Calculated properties

[PBEsol] Y5Ti3N8 in R-3m, no. 166, under uniaxial strain of -0.8% in the [1-100] direction: electronic density of states near the Fermi level (within about 0.4 eV) = 0.265 states/eV per atom, strain-induced change in total energy = 0.837 meV/atom, axial stress under uniaxial loading (tensile positive) = -2.788 GPa
[r2SCAN] Mg6ZnAl in Cmmm, no. 65, P4/mmm-ordered: electronic density of states near the Fermi level (within about 0.4 eV) = 0.363 states/eV per atom
[PBEsol] Y2Zn17 in R-3m, no. 166: electronic density of states near the Fermi level (within about 0.4 eV) = 0.237 states/eV per atom
[AM05] IrRhZnAl in P4222, no. 93 (remark: doubtful): electronic density of states near the Fermi level (within about 0.4 eV) = 0.339 states/eV per atom
[PBEsol] RuAlO4 in P21/c: electronic density of states near the Fermi level (within about 0.4 eV) = 0.561 states/eV per atom, electron spin polarization in an energy window around EF = -17.68 %, highest spin magnetic moment among all atomic sites = 0.472 Bohr magnetons
[rev-vdW-DF2] Hf5SSe4Te5 in P3m1, no. 156: electronic density of states near the Fermi level (within about 0.4 eV) = 0.260 states/eV per atom
[LDA+U] VMo2NbSe8 in P2/m: electronic density of states near the Fermi level (within about 0.4 eV) = 0.735 states/eV per atom
[rMS-RPBEl] Rb2CoF4 in I4/mmm, no. 139, NSP calculation: electronic density of states near the Fermi level (within about 0.4 eV) = 0.301 states/eV per atom
[PBEsol] Ba3SrRh2O9 in P-3m1, at 3 GPa: electronic density of states near the Fermi level (within about 0.4 eV) = 0.476 states/eV per atom, electron spin polarization in an energy window around EF = -28.87 %, highest spin magnetic moment among all atomic sites = 1.053 Bohr magnetons
[LDA+SOC] Zr4WGe3 in I4/mcm, no. 140: electronic density of states near the Fermi level (within about 0.4 eV) = 0.612 states/eV per atom
[SG4] WCu6Al5 in Cmmm, no. 65: electronic density of states near the Fermi level (within about 0.4 eV) = 0.390 states/eV per atom
[PBEsol] Mn4Ru8SbAs3 in Pm-3m, no. 221, under uniaxial strain of -2.25% in the [001] direction: electronic density of states near the Fermi level (within about 0.4 eV) = 0.620 states/eV per atom, electron spin polarization in an energy window around EF = 71.75 %, highest spin magnetic moment among all atomic sites = 3.397 Bohr magnetons, strain-induced change in total energy = 5.111 meV/atom, axial stress under uniaxial loading (tensile positive) = -5.418 GPa
[vdW-DF-C09] Mo2WCo5Ni4 in Pmm2, at 2 GPa: electronic density of states near the Fermi level (within about 0.4 eV) = 1.130 states/eV per atom
[rev-vdW-DF2] Ti15Cd6Bi2As in Fmmm, no. 69: electronic density of states near the Fermi level (within about 0.4 eV) = 1.039 states/eV per atom
[MGGAC] V2Ir3Zn in P4/mmm, no. 123: electronic density of states near the Fermi level (within about 0.4 eV) = 0.812 states/eV per atom
[PBEsol] Ru6Cu2IrCo6 in Cm, no. 8, under uniaxial strain of +0.8% in the [001] direction (remark: not the ground state): electronic density of states near the Fermi level (within about 0.4 eV) = 1.344 states/eV per atom, electron spin polarization in an energy window around EF = -12.56 %, highest spin magnetic moment among all atomic sites = 1.384 Bohr magnetons, strain-induced change in total energy = 0.997 meV/atom, axial stress under uniaxial loading (tensile positive) = 3.252 GPa
[optB88-vdW] BiSb3Se3 in R-3m, no. 166, cell parameters taken from BiSb3Te3: electronic density of states near the Fermi level (within about 0.4 eV) = 0.149 states/eV per atom
[PBEsol] Mo4Cr3WMn4Ga4 in P-43m, no. 215, cell parameters taken from Mo4Cr3WMn4Al4: electronic density of states near the Fermi level (within about 0.4 eV) = 0.814 states/eV per atom, electron spin polarization in an energy window around EF = -44.10 %, highest spin magnetic moment among all atomic sites = 1.302 Bohr magnetons
[PBEsol] V8CrFe3 in C2/m, no. 12, cell parameters taken from V8CrW3: electronic density of states near the Fermi level (within about 0.4 eV) = 1.157 states/eV per atom, electron spin polarization in an energy window around EF = 18.58 %, highest spin magnetic moment among all atomic sites = 1.467 Bohr magnetons
[SG4] La4Cd4SiGe3 in C2: electronic density of states near the Fermi level (within about 0.4 eV) = 0.557 states/eV per atom
[PBEsol] mu-Nb6Fe7: electronic density of states near the Fermi level (within about 0.4 eV) = 1.195 states/eV per atom, electron spin polarization in an energy window around EF = -7.11 %, highest spin magnetic moment among all atomic sites = 1.258 Bohr magnetons
[MS0] CuSbF6 in P3m1, no. 156: electronic density of states near the Fermi level (within about 0.4 eV) = 0.161 states/eV per atom, electron spin polarization in an energy window around EF = -94.36 %, highest spin magnetic moment among all atomic sites = 0.756 Bohr magnetons
[LDA] Al6PSb5 in Pmmm, no. 47, at 3 gigapascals: electronic density of states near the Fermi level (within about 0.4 eV) = 0.472 states/eV per atom
[PBEsol] BaSrGa6AlIn in Imm2, no. 44, +2% (010) biaxial strain, out-of-plane dimension fixed (remark: doubtful): electronic density of states near the Fermi level (within about 0.4 eV) = 0.310 states/eV per atom, strain-induced change in total energy = 6.193 meV/atom
[vdW-DF-cx] Ta10Si6C in P-31m, no. 162: electronic density of states near the Fermi level (within about 0.4 eV) = 0.419 states/eV per atom
[mBEEF] La2Pd in Pnma, no. 62: electronic density of states near the Fermi level (within about 0.4 eV) = 0.999 states/eV per atom
[WC] Ti3Ru2Cu in P4/mmm, no. 123: electronic density of states near the Fermi level (within about 0.4 eV) = 0.695 states/eV per atom
[PBEsol] Cr3Pd7 in C2/m, no. 12, NSP calculation: electronic density of states near the Fermi level (within about 0.4 eV) = 1.337 states/eV per atom, ΔE vs. ferromagnetic start = 280.5 meV per Cr atom
[PBEsol] Ti3IrCo2 in P-3m1, no. 164, +3% [1-100] uniaxial strain, lateral dimensions fixed: electronic density of states near the Fermi level (within about 0.4 eV) = 1.006 states/eV per atom, electron spin polarization in an energy window around EF = 11.62 %, highest spin magnetic moment among all atomic sites = 1.194 Bohr magnetons, strain-induced change in total energy = 9.763 meV/atom, axial stress under uniaxial loading (tensile positive) = 8.193 GPa
[PBEsol] Sc3Co2Ga in P4/mmm, no. 123, alternating spin-up and spin-down (110) planes: electronic density of states near the Fermi level (within about 0.4 eV) = 0.611 states/eV per atom, highest spin magnetic moment among all atomic sites = 0.000 Bohr magnetons, total energy with respect to the ferromagnetically initialised solution = -1.57 meV per Co atom
[vdW-DF-cx] BaSr3Y2O6 in C2, no. 5: electronic density of states near the Fermi level (within about 0.4 eV) = 0.228 states/eV per atom
[HSE03] FeWP2 in P63/mmc (remark: doubtful: the average over energy may be far from the value at the Fermi level itself, and can even change the other way): electronic density of states near the Fermi level (within about 0.4 eV) = 0.369 states/eV per atom